isolated Ir adatom at the A-type step (square microfacet) of Cu(111); transition-state theory on RPBE with r2SCAN+rVV10's prefactor (remark: the same calculation in r2SCAN+rVV10 missed its lab check on barriers; the adatom is metastable, as it's lower once it enters or rearranges the surface); hopping rate per path for step descent at 25 °C 4.2e-08 s⁻¹; hopping rate per path for step descent at 100 °C 0.00040 s⁻¹; hopping rate per path for step descent at 250 °C 14 s⁻¹; hopping rate per path for step descent at 400 °C 4700 s⁻¹
single Ir adatom at a B-type step on Ir(111) with Zn in every other edge site; transition-state theory on RPBE with r2SCAN+rVV10's prefactor (remark: the same calculation in r2SCAN+rVV10 missed its lab check on barriers; the adatom is metastable, as it's lower once it enters or rearranges the surface; the added element's arrangement is assumed); hopping rate per path for step descent at 25 °C 2.6e-05 s⁻¹; hopping rate per path for step descent at 100 °C 0.064 s⁻¹; hopping rate per path for step descent at 250 °C 460 s⁻¹; hopping rate per path for step descent at 400 °C 64000 s⁻¹
isolated Rh adatom at an Ge-alloyed A-type step edge on Rh(111) (Ge in alternate edge sites); transition-state theory on r2SCAN+rVV10 with PBEsol's prefactor (remark: this method missed its lab check on barriers; the adatom is metastable, as it's lower once it enters or rearranges the surface; the slab's magnetism may be an artefact; the added element's arrangement is assumed); hopping rate per path for step descent at 25 °C 3.7 s⁻¹; hopping rate per path for step descent at 100 °C 930 s⁻¹; hopping rate per path for step descent at 250 °C 500000 s⁻¹; hopping rate per path for step descent at 400 °C 1.6e+07 s⁻¹
single adsorbed Ru atom at a B step on Ru(0001) with a triangular microfacet and an ordered Al in every third edge site; transition-state theory on PBEsol (remark: the same calculation in r2SCAN+rVV10 missed its lab check on barriers; functionals disagree on its spin; the added element's arrangement is assumed); hopping rate per path for step descent at 25 °C 0.040 s⁻¹; hopping rate per path for step descent at 100 °C 24 s⁻¹; hopping rate per path for step descent at 250 °C 35000 s⁻¹; hopping rate per path for step descent at 400 °C 2e+06 s⁻¹